Calculated properties

Task: estimate the DFT-PBE result for t-HfO2.
Answer: energy relative to the Pca21 phase 25.08 meV/atom